DFT results

MnPt2Se6, neutral selenium on the platinum site in a sheet, 27 atoms per supercell by GGA-PBEsol => E_vac − E_CBM 4.91 eV